Relaxed structures from a DFT study of Mg on In's site near the interface of amorphous HfO2 on amorphous In3GaZn2O8

They can include metastable forms and reference structures, such as a clean host or a free molecule. Learned potentials proposed many of the starting structures, and made any amorphous part.

A periodic cell (Ga10Hf40In29MgO160Zn20, charge -1), relaxed in r2SCAN:
260
Lattice="11 0 0 0 11 0 0 0 26.6804" pbc="T T T"
O 4.347 5.705 0.336
In 1.793 9.183 0.267
O 4.176 0.189 0.58
Ga 0.78 4.056 0.749
O 3.59 8.294 0.7
Mg 9.744 1.759 0.889
O 10.44 5.465 0.915
Zn 4.809 1.931 1.102
O 0.35 7.817 1.158
O 6.856 9.859 1.296
O 7.016 5.416 1.41
Zn 6.883 7.538 1.572
In 9.842 9.41 1.806
Zn 7.313 0.634 1.919
O 1.908 5.088 1.929
O 0.89 10.253 1.857
O 0.485 2.657 1.966
In 4.815 9.699 2.036
In 3.685 6.562 2.082
O 8.725 7.602 2.244
Zn 5.88 4.175 2.333
O 9.259 0.339 2.406
In 1.759 1.05 2.433
O 6.305 2.311 2.448
In 8.836 5.27 2.378
Ga 0.712 6.457 2.417
O 3.469 2.256 2.568
O 5.319 7.722 2.833
O 9.051 3.224 2.853
O 3.123 10.484 3.225
Zn 2.959 3.949 3.331
O 2.121 7.338 3.265
O 4.595 5.075 3.433
O 5.793 10.852 3.601
O 10.514 5.862 3.675
Zn 4.326 1.025 3.92
Zn 7.623 2.408 3.929
In 1.627 9.207 3.874
In 10.884 3.523 3.999
O 10.444 9.173 3.959
O 0.648 1.357 4.306
O 7.846 5.662 4.269
In 9.912 0.173 4.491
In 9.135 7.483 4.499
In 5.726 6.606 4.688
O 1.788 3.982 4.839
O 8.009 0.732 4.962
O 7.196 8.122 5.012
In 6.596 10.007 5.331
O 3.463 1.448 5.548
O 6.995 3.101 5.665
O 9.749 3.704 5.717
O 3.814 6.905 5.776
Ga 8.034 4.666 5.852
O 1.862 9.161 5.938
In 1.501 1.318 6.272
In 2.567 5.268 6.28
O 6.235 5.472 6.361
O 4.718 9.739 6.418
O 10.671 0.097 6.521
O 9.828 7.946 6.455
Ga 3.403 8.441 6.689
Ga 4.209 0.451 6.922
Zn 5.437 3.585 6.858
In 7.609 1.475 6.955
Zn 0.214 9.19 6.951
O 7.457 10.402 7.218
O 5.543 1.579 7.436
O 3.759 4.185 7.537
O 8.699 5.351 7.489
O 0.961 5.587 7.504
In 10.501 4.04 7.706
O 2.67 0.384 7.902
Ga 9.081 7.117 7.873
O 0.806 2.346 7.966
O 9.043 2.335 8.123
Zn 6.456 6.015 8.157
O 2.992 8.088 8.496
In 10.287 0.593 8.574
O 7.501 7.614 8.735
O 6.323 4.029 8.804
O 0.48 9.75 8.859
Zn 1.359 6.715 9.029
In 6.998 9.723 9.098
O 10.322 7.053 9.251
Zn 5.398 1.328 9.442
Zn 2.073 2.049 9.406
In 2.585 9.941 9.491
In 4.329 4.441 9.572
O 4.892 10.407 9.609
O 9.043 10.046 9.743
O 7.257 1.171 9.752
In 7.995 3.346 9.791
O 10.014 4.263 9.82
O 5.332 6.375 9.761
O 3.962 2.442 9.915
O 2.665 5.658 10.204
Ga 10.473 8.796 10.265
O 10.425 1.237 10.527
In 3.762 7.371 10.65
O 1.238 7.922 10.727
O 2.267 0.52 10.767
Ga 9.766 5.933 10.778
In 6.98 7.081 11.026
O 6.557 9.095 11.131
O 1.632 3.022 11.193
O 7.973 5.274 11.173
In 8.541 0.573 11.277
O 9.127 7.679 11.343
In 10.597 3.067 11.643
O 3.451 9.152 11.586
Ga 5.079 10.139 11.582
O 8.484 2.704 11.799
Zn 0.731 0.389 11.875
In 3.542 1.954 11.964
O 4.038 4.09 12.091
In 2.034 4.859 12.084
O 10.802 9.69 12.074
O 5.4 0.899 12.239
O 10.855 5.275 12.169
O 5.248 6.82 12.459
In 1.361 8.343 12.784
Zn 8.083 4.261 12.922
O 8.031 10.664 13.03
In 9.123 8.791 13.129
O 10.786 1.504 13.171
Ga 4.976 5.158 13.221
O 2.265 6.492 13.423
O 2.593 0.995 13.577
O 5.171 9.849 13.646
O 6.401 4.161 13.76
O 1.205 3.9 13.932
O 10.683 7.569 13.929
Zn 5.811 8.027 13.945
O 7.67 7.654 14.015
Hf 6.353 0.403 14.208
O 9.265 4.629 14.397
Hf 0.071 5.651 14.383
Zn 3.369 10.373 14.354
Zn 9.787 0.706 14.715
Hf 1.177 2.042 14.697
O 2.252 8.774 14.691
O 4.33 5.314 14.977
O 5.222 1.939 15.063
O 8.079 0.406 15.395
Hf 3.12 6.969 15.375
O 0.484 10.932 15.379
Zn 8.31 6.719 15.532
O 10.428 2.408 15.686
Hf 5.841 3.906 15.734
O 4.894 7.974 15.664
O 1.525 5.84 15.929
O 5.834 10.745 16.142
O 2.474 2.399 16.217
O 7.515 2.807 16.336
O 10.034 5.979 16.255
O 3.111 10.743 16.298
Hf 9.279 3.893 16.402
O 6.981 5.448 16.362
Hf 1.371 9.732 16.665
Hf 4.358 1.22 16.827
O 7.67 7.945 17.028
Hf 5.83 8.928 17.183
Hf 7.82 0.925 17.314
O 4.701 3.403 17.32
O 2.517 7.833 17.298
O 10.818 8.296 17.386
O 0.139 4.1 17.597
Hf 0.654 6.427 17.691
O 9.51 10.671 17.661
Hf 2.019 3.314 17.912
O 8.637 4.636 18.2
O 5.968 1.266 18.278
O 9.245 2.058 18.261
Hf 7.091 6.01 18.337
Hf 9.055 8.796 18.345
O 5.328 7.369 18.402
O 4.527 9.889 18.516
O 7.254 10.027 18.507
O 1.314 10.661 18.467
O 3.382 1.882 18.662
O 2.212 5.164 18.727
O 0.903 2.123 19.12
Hf 10.509 0.542 19.232
O 6.004 4.796 19.343
Hf 3.624 8.138 19.347
Hf 5.27 2.973 19.42
Hf 10.052 3.659 19.423
O 10.69 5.861 19.5
O 8.362 7.162 19.48
O 1.504 7.695 19.729
O 10.034 9.457 20.021
Hf 5.965 10.694 20.046
Hf 2.541 0.644 20.078
O 6.85 2.362 20.485
Hf 1.56 5.759 20.635
O 3.664 6.579 20.649
O 4.548 1.007 20.704
O 9.831 1.916 20.705
O 8.72 4.458 20.733
O 2.763 9.674 20.716
O 5.158 9.025 20.882
O 0.677 0.157 20.987
O 0.497 3.995 21.01
O 4.321 3.634 21.117
Hf 9.333 6.304 21.14
Hf 0.754 9.054 21.207
O 7.405 10.628 21.396
O 2.329 1.898 21.701
O 0.151 6.947 21.886
Hf 7.53 3.372 21.999
Hf 0.335 2.135 22.053
O 8.112 7.604 22.074
Hf 4.459 5.435 22.174
O 6.47 5.102 22.361
O 2.321 5.569 22.505
Hf 4.182 2.11 22.648
Hf 4.017 9.049 22.579
Hf 8.345 9.52 22.662
O 2.063 8.499 22.814
O 10.354 9.388 22.842
O 8.9 5.356 23.07
O 4.203 10.991 23.076
O 4.976 7.258 23.182
O 6.22 2.24 23.259
O 8.932 2.553 23.3
O 0.452 0.764 23.636
O 4.086 4.008 23.604
O 0.467 3.277 23.775
Hf 7.269 6.551 23.751
Hf 1.421 6.803 23.796
O 7.309 8.632 24.178
O 8.671 10.84 24.331
Hf 9.725 4.158 24.531
O 3.215 1.844 24.579
O 4.019 9.063 24.747
Hf 7.553 1.637 24.769
Hf 10.728 10.257 24.759
O 0.015 5.813 24.876
O 5.803 5.693 24.971
O 2.892 6.251 25.008
Hf 3.996 0.037 25.192
O 6.081 0.15 25.162
Hf 1.111 1.925 25.22
O 0.573 8.327 25.219
O 7.999 3.517 25.428
O 8.477 6.302 25.453
O 1.94 10.716 25.53
Hf 3.846 4.269 25.577
Hf 4.619 7.304 25.599
Hf 7.366 9.775 25.978
O 10.776 0.671 26.206
O 10.592 3.179 26.191
Hf 10.147 7.049 26.229
O 2.172 3.447 26.327
Zn 6.781 4.678 26.328
O 5.285 3.185 26.431
O 6.284 8.044 26.442
O 9.349 9.096 26.352
O 8.005 0.994 26.678

A periodic cell (Ga10Hf40In29MgO160Zn20, charge +1), relaxed in HSE06:
260
Lattice="11 0 0 0 11 0 0 0 26.6804" pbc="T T T"
O 5.215 3.35 0.049
In 1.753 9.237 0.243
O 4.361 5.871 0.313
O 4.076 0.185 0.55
Ga 0.831 4.046 0.743
O 3.533 8.349 0.694
O 10.477 5.401 0.914
O 0.381 7.823 1.139
Zn 4.811 1.842 1.187
Mg 9.726 1.924 1.242
O 6.786 10.007 1.187
O 7.07 5.358 1.375
Zn 6.855 7.402 1.441
O 8.8 7.507 1.686
In 9.807 9.408 1.774
O 1.945 5.089 1.906
O 0.816 10.275 1.863
O 0.538 2.65 1.98
In 4.79 9.656 1.983
Zn 5.79 4.096 2.052
In 3.68 6.584 2.095
Zn 7.226 0.415 2.419
O 6.385 2.242 2.426
In 8.862 5.279 2.376
Ga 0.73 6.443 2.379
O 9.198 0.298 2.465
In 1.759 1.029 2.485
O 3.479 2.194 2.643
O 5.365 7.707 2.746
O 9.116 3.217 2.827
O 2.113 7.34 3.241
O 3.096 10.426 3.161
Zn 3.031 3.947 3.325
O 4.662 5.063 3.323
O 10.501 5.942 3.642
O 5.746 10.742 3.633
In 1.557 9.189 3.803
Zn 7.623 2.524 3.945
O 10.346 9.112 3.909
Zn 4.254 0.898 3.998
In 10.942 3.499 4.046
O 0.617 1.312 4.333
O 7.914 5.671 4.27
In 9.876 0.123 4.538
In 5.767 6.579 4.621
In 9.213 7.42 4.639
O 1.815 4.073 4.773
O 7.26 8.141 4.82
O 7.961 0.725 4.927
In 6.593 9.939 5.388
O 3.413 1.338 5.613
O 7.024 3.131 5.693
O 9.774 3.72 5.698
O 3.812 6.917 5.667
O 1.826 9.25 5.84
Ga 8.06 4.687 5.889
In 1.484 1.095 6.325
In 2.577 5.293 6.27
O 6.293 5.552 6.345
O 4.719 9.713 6.402
O 10.614 0.019 6.526
O 9.851 7.903 6.54
Ga 3.355 8.448 6.586
In 7.597 1.457 6.944
Zn 5.477 3.606 6.899
Ga 4.22 0.4 7.007
Zn 0.259 9.142 7.004
O 7.458 10.387 7.221
O 5.547 1.576 7.419
O 3.814 4.279 7.519
O 8.761 5.301 7.509
O 0.986 5.519 7.515
In 10.549 3.974 7.705
Ga 9.114 7.04 7.95
O 2.684 0.262 7.974
O 0.811 2.24 7.952
O 9.053 2.307 8.078
Zn 6.339 6.059 8.175
O 2.836 8.076 8.314
In 10.247 0.564 8.585
O 7.506 7.57 8.74
O 6.311 4.081 8.812
O 0.432 9.752 8.873
Zn 1.447 6.715 9.014
In 7.009 9.671 9.1
O 10.376 7.02 9.297
Zn 5.421 1.341 9.449
Zn 2.096 1.917 9.395
In 4.289 4.458 9.569
In 2.561 9.762 9.567
O 5.011 10.405 9.577
O 7.283 1.267 9.746
In 8.001 3.365 9.758
O 10.021 4.228 9.81
O 5.255 6.408 9.837
O 9.007 10.041 9.757
O 3.96 2.448 9.899
O 2.642 5.65 10.268
Ga 10.464 8.793 10.276
O 10.407 1.192 10.531
O 1.295 8.037 10.722
O 2.297 0.433 10.774
Ga 9.78 5.899 10.788
In 6.987 7.051 10.984
In 3.768 7.178 11.129
O 1.633 2.955 11.204
O 7.988 5.263 11.165
O 6.618 9.063 11.169
In 8.504 0.588 11.269
O 9.139 7.654 11.34
O 3.554 9.138 11.548
Ga 5.142 10.127 11.538
In 10.596 3.022 11.593
O 8.504 2.707 11.78
Zn 0.731 0.371 11.859
In 3.547 1.91 11.938
O 4.033 4.059 12.112
In 2.021 4.777 12.117
O 10.776 9.678 12.1
O 5.41 0.877 12.228
O 10.862 5.232 12.174
O 5.392 6.742 12.548
In 1.303 8.316 12.796
Zn 8.03 4.213 12.904
O 8.041 10.695 13.034
In 9.101 8.792 13.095
O 10.816 1.506 13.167
O 2.583 6.593 13.181
Ga 4.965 5.09 13.272
O 2.615 1.005 13.583
O 5.189 9.853 13.678
O 6.379 4.085 13.802
O 10.683 7.489 13.872
O 1.224 3.929 13.957
Zn 5.859 8.046 13.973
O 7.717 7.751 14.121
Hf 6.356 0.404 14.209
Zn 3.364 10.362 14.336
O 9.182 4.602 14.414
Hf 10.964 5.579 14.369
Zn 9.787 0.724 14.703
Hf 1.186 2.031 14.684
O 2.219 8.767 14.666
O 4.313 5.294 15.01
O 5.206 1.918 15.1
Hf 3.132 6.991 15.339
O 8.079 0.428 15.398
O 0.489 10.951 15.411
Zn 8.289 6.714 15.575
O 10.434 2.44 15.656
O 4.89 7.972 15.674
Hf 5.814 3.89 15.768
O 1.484 5.91 15.811
O 2.462 2.365 16.234
O 5.865 10.758 16.19
O 10.008 5.948 16.253
O 3.12 10.706 16.303
O 7.477 2.796 16.384
Hf 9.244 3.857 16.414
O 6.954 5.437 16.385
Hf 1.372 9.731 16.675
Hf 4.341 1.202 16.84
O 7.648 7.926 17.084
Hf 5.819 8.926 17.195
Hf 7.788 0.906 17.312
O 4.653 3.388 17.345
O 2.485 7.817 17.272
O 10.798 8.287 17.404
O 0.153 4.109 17.584
Hf 0.65 6.413 17.625
O 9.473 10.666 17.695
Hf 2.029 3.313 17.906
O 9.263 2.071 18.215
O 8.642 4.649 18.204
O 5.944 1.264 18.322
Hf 7.081 6.01 18.346
O 5.311 7.374 18.423
Hf 9.044 8.789 18.367
O 4.507 9.883 18.533
O 7.225 10.017 18.524
O 1.29 10.659 18.495
O 3.362 1.882 18.683
O 2.199 5.183 18.705
O 0.902 2.134 19.136
Hf 10.49 0.56 19.222
O 5.991 4.789 19.334
Hf 5.237 2.984 19.426
Hf 10.062 3.674 19.388
Hf 3.641 8.137 19.381
O 10.706 5.897 19.487
O 8.356 7.16 19.5
O 1.537 7.731 19.778
Hf 5.916 10.702 20.023
Hf 2.494 0.674 20.091
O 9.99 9.457 20.072
O 6.814 2.416 20.508
Hf 1.556 5.783 20.619
O 4.515 1.038 20.72
O 9.804 1.942 20.666
O 8.728 4.484 20.706
O 3.658 6.56 20.671
O 2.745 9.726 20.77
O 5.106 9.02 20.895
O 0.634 0.188 21.006
O 0.477 4.016 20.996
Hf 9.349 6.311 21.112
O 4.3 3.672 21.153
Hf 0.745 9.072 21.21
O 7.366 10.633 21.358
O 2.297 1.891 21.764
O 0.141 6.967 21.894
Hf 0.275 2.174 22.026
Hf 7.503 3.489 21.952
O 8.111 7.573 22.075
Hf 4.387 5.465 22.241
O 6.417 5.191 22.353
O 2.279 5.597 22.523
Hf 4.169 2.14 22.613
Hf 3.962 9.117 22.574
Hf 8.332 9.501 22.566
O 2.021 8.539 22.84
O 10.346 9.388 22.873
O 4.339 0.022 23.105
O 8.854 5.325 23.069
O 8.941 2.618 23.224
O 6.247 2.294 23.258
O 4.853 7.35 23.261
O 0.259 0.876 23.693
O 0.469 3.372 23.736
O 4.073 3.988 23.659
Hf 7.254 6.568 23.739
Hf 1.357 6.838 23.807
O 7.259 8.653 24.109
O 8.599 10.822 24.19
Hf 7.647 1.666 24.564
O 3.187 1.788 24.566
Hf 9.737 4.204 24.551
Hf 10.631 10.252 24.732
O 3.816 9.2 24.83
O 5.75 5.715 24.948
O 10.957 5.86 24.915
O 2.857 6.283 25.008
Hf 1.178 2.04 25.127
Hf 4.132 0.12 25.201
O 0.557 8.37 25.247
O 6.149 0.323 25.294
O 8.05 3.41 25.482
O 8.431 6.206 25.45
Hf 3.894 4.398 25.627
Hf 4.54 7.395 25.562
O 1.415 10.994 25.767
Hf 7.372 9.752 25.921
O 10.672 3.075 26.181
Zn 6.901 4.766 26.235
O 9.304 9.072 26.233
O 9.942 0.567 26.337
O 2.21 3.521 26.271
Hf 10.062 7.074 26.333
O 6.237 8.1 26.376
O 8.503 0.789 26.482

A periodic cell (Ga10Hf40In29MgO160Zn20, net moment 1 μB), relaxed in HSE06:
260
Lattice="11 0 0 0 11 0 0 0 26.6804" pbc="T T T"
O 5.213 3.36 0.052
O 4.336 5.817 0.318
In 1.772 9.208 0.277
O 4.119 0.175 0.578
Ga 0.782 4.074 0.75
O 3.564 8.331 0.692
O 10.44 5.487 0.916
Mg 9.763 1.828 1.056
O 0.336 7.834 1.143
Zn 4.833 1.836 1.165
O 6.79 9.994 1.237
O 7.074 5.426 1.384
Zn 6.878 7.497 1.566
In 9.855 9.418 1.807
O 0.861 10.292 1.834
O 1.913 5.103 1.907
O 0.521 2.655 1.962
Zn 5.778 4.126 2.024
In 4.782 9.675 2.008
In 3.678 6.587 2.086
O 8.713 7.65 2.251
O 9.234 0.318 2.443
Zn 7.253 0.443 2.405
O 6.369 2.263 2.437
In 8.847 5.27 2.398
Ga 0.708 6.462 2.393
In 1.755 1.045 2.48
O 3.475 2.209 2.626
O 9.115 3.226 2.835
O 5.32 7.73 2.81
O 2.108 7.359 3.226
O 3.098 10.446 3.213
Zn 3.009 3.955 3.311
O 4.645 5.067 3.323
O 10.516 5.884 3.656
O 5.758 10.771 3.652
Zn 7.632 2.53 3.929
In 1.616 9.189 3.901
Zn 4.278 0.954 3.978
In 10.925 3.544 4.026
O 10.453 9.187 3.965
O 0.637 1.362 4.336
O 7.881 5.66 4.277
In 9.908 0.175 4.523
In 9.134 7.492 4.495
In 5.737 6.559 4.651
O 1.82 4.044 4.794
O 7.982 0.717 4.919
O 7.182 8.102 4.974
In 6.581 9.95 5.402
O 3.432 1.366 5.605
O 7.034 3.111 5.683
O 9.776 3.724 5.715
O 3.812 6.887 5.751
Ga 8.058 4.682 5.871
O 1.864 9.143 5.947
In 1.491 1.224 6.317
In 2.572 5.257 6.293
O 6.254 5.478 6.345
O 9.821 7.918 6.45
O 10.656 0.066 6.531
O 4.717 9.714 6.451
Ga 3.405 8.41 6.695
In 7.612 1.464 6.929
Zn 5.468 3.586 6.886
Ga 4.212 0.415 6.997
Zn 0.207 9.161 6.959
O 7.471 10.404 7.228
O 5.557 1.565 7.424
O 3.786 4.207 7.537
O 8.716 5.332 7.504
O 0.978 5.547 7.523
In 10.518 4.008 7.712
Ga 9.1 7.09 7.883
O 2.667 0.327 7.955
O 0.811 2.308 7.963
O 9.05 2.304 8.093
Zn 6.457 6.008 8.153
O 2.985 8.068 8.492
In 10.263 0.573 8.588
O 7.514 7.603 8.721
O 6.332 4.027 8.812
O 0.449 9.738 8.86
Zn 1.383 6.7 9.042
In 7.013 9.697 9.104
O 10.34 7.038 9.26
Zn 2.079 2.003 9.416
Zn 5.429 1.337 9.451
In 2.543 9.877 9.534
In 4.329 4.431 9.568
O 4.969 10.41 9.585
O 7.285 1.226 9.775
In 8.01 3.336 9.781
O 10.011 4.24 9.809
O 5.335 6.358 9.761
O 9.028 10.051 9.757
O 3.97 2.439 9.915
O 2.682 5.656 10.235
Ga 10.462 8.789 10.273
O 10.423 1.221 10.529
In 3.794 7.336 10.697
O 1.257 7.966 10.726
O 2.276 0.487 10.78
Ga 9.768 5.912 10.775
In 6.984 7.056 11.01
O 6.569 9.057 11.133
O 1.636 3.004 11.19
O 7.982 5.271 11.166
In 8.542 0.588 11.287
O 9.132 7.665 11.331
O 3.499 9.143 11.535
In 10.61 3.052 11.63
Ga 5.11 10.134 11.554
O 8.515 2.712 11.796
Zn 0.725 0.375 11.877
In 3.548 1.935 11.956
O 4.033 4.065 12.107
In 2.042 4.829 12.094
O 10.789 9.675 12.082
O 5.403 0.886 12.229
O 10.867 5.256 12.153
O 5.255 6.793 12.457
In 1.319 8.309 12.79
Zn 8.079 4.247 12.92
O 8.031 10.662 13.02
In 9.103 8.78 13.104
O 10.8 1.502 13.172
Ga 4.971 5.138 13.225
O 2.269 6.485 13.406
O 2.61 1.001 13.576
O 5.176 9.849 13.642
O 6.399 4.155 13.766
O 1.211 3.896 13.927
O 10.659 7.546 13.909
Zn 5.809 8.024 13.933
O 7.672 7.682 14.036
Hf 6.357 0.395 14.199
Zn 3.367 10.362 14.344
O 9.264 4.628 14.397
Hf 0.067 5.633 14.368
Zn 9.798 0.719 14.732
Hf 1.188 2.033 14.685
O 2.238 8.768 14.669
O 4.335 5.315 14.977
O 5.236 1.934 15.067
O 8.078 0.421 15.388
Hf 3.114 6.968 15.363
O 0.497 10.943 15.395
Zn 8.312 6.724 15.534
O 10.444 2.424 15.68
Hf 5.845 3.907 15.733
O 4.885 7.973 15.659
O 1.524 5.834 15.911
O 5.844 10.748 16.148
O 2.481 2.389 16.215
O 10.043 5.976 16.244
O 7.516 2.812 16.346
O 3.122 10.732 16.298
Hf 9.281 3.892 16.395
O 6.986 5.445 16.366
Hf 1.383 9.731 16.666
Hf 4.356 1.226 16.814
O 7.663 7.94 17.046
Hf 5.823 8.925 17.175
Hf 7.81 0.929 17.305
O 4.699 3.396 17.315
O 2.494 7.828 17.277
O 10.811 8.299 17.394
O 0.143 4.108 17.595
Hf 0.651 6.428 17.662
O 9.492 10.676 17.67
Hf 2.019 3.318 17.895
O 9.255 2.063 18.245
O 8.653 4.648 18.194
O 5.955 1.265 18.281
Hf 7.098 6.009 18.333
Hf 9.05 8.801 18.346
O 5.327 7.371 18.406
O 4.526 9.878 18.523
O 7.242 10.028 18.506
O 1.311 10.665 18.473
O 3.379 1.898 18.663
O 2.211 5.165 18.723
O 0.908 2.131 19.116
Hf 10.509 0.552 19.219
O 6.012 4.784 19.327
Hf 5.254 2.975 19.41
Hf 10.064 3.664 19.402
Hf 3.649 8.137 19.371
O 10.709 5.878 19.498
O 8.371 7.164 19.481
O 1.534 7.709 19.749
O 10.03 9.464 20.03
Hf 5.945 10.7 20.025
Hf 2.529 0.659 20.068
O 6.844 2.372 20.461
Hf 1.567 5.768 20.621
O 4.535 1.016 20.704
O 9.837 1.926 20.684
O 8.731 4.477 20.711
O 3.666 6.565 20.665
O 2.762 9.698 20.736
O 5.139 9.024 20.884
O 0.673 0.175 20.983
O 0.49 4.005 21.007
O 4.343 3.648 21.147
Hf 9.351 6.312 21.118
Hf 0.761 9.066 21.195
O 7.379 10.625 21.388
O 2.324 1.91 21.704
Hf 7.506 3.429 21.934
O 0.161 6.959 21.884
Hf 0.326 2.152 22.033
O 8.117 7.598 22.063
Hf 4.432 5.444 22.212
O 6.454 5.147 22.346
O 2.307 5.561 22.509
Hf 4.157 2.124 22.648
Hf 4.006 9.082 22.578
Hf 8.344 9.512 22.619
O 2.06 8.513 22.818
O 10.355 9.395 22.841
O 4.238 0.017 23.102
O 8.883 5.36 23.055
O 6.228 2.253 23.215
O 8.914 2.588 23.231
O 4.951 7.293 23.201
O 0.427 0.792 23.639
O 4.109 4.002 23.655
Hf 7.26 6.567 23.716
O 0.423 3.287 23.778
Hf 1.413 6.815 23.78
O 7.297 8.642 24.156
O 8.654 10.83 24.266
Hf 9.705 4.182 24.526
Hf 7.585 1.642 24.595
O 3.182 1.844 24.586
Hf 10.727 10.26 24.727
O 3.98 9.109 24.758
O 0 5.834 24.863
O 5.798 5.723 24.963
O 2.898 6.265 24.993
Hf 3.968 0.069 25.204
O 6.099 0.267 25.248
Hf 1.062 1.96 25.226
O 0.566 8.34 25.221
O 7.976 3.446 25.41
O 8.474 6.24 25.443
Hf 3.84 4.339 25.621
Hf 4.612 7.35 25.584
O 1.857 10.776 25.567
Hf 7.364 9.781 25.96
O 10.625 0.7 26.187
O 10.575 3.21 26.204
Hf 10.14 7.061 26.226
O 2.149 3.491 26.288
Zn 6.905 4.789 26.26
O 9.323 9.081 26.342
O 6.283 8.079 26.452
O 8.249 0.894 26.562
